Task: estimate the HSE06-D3(BJ)//r2SCAN+rVV10 result for the reaction O-H* + O-SiH(NMe2)2* → (O)2SiH(NMe2)* + HNMe2 (later ligand exchange; following O-H* + SiH(NMe2)3 → O-SiH(NMe2)2* + HNMe2; the grafted Si is bonded to one O of the surface) on (OH + H)/Si(100)-(2×1) at one pair per dimer with all OH along the same edge of the row (1.18 nm² cell) (remark: its k-points omit Γ, so the gap may be too wide; may be largely strain).
Answer: calculated gap of the thin slab with its surface states (after the step, with any gaseous product gone) 1.99 eV, highest occupied level of the slab (after the step, with any gaseous product gone, relative to vacuum) -5.14 eV and lowest unoccupied level of the slab (after the step, with any gaseous product gone, relative to vacuum) -3.15 eV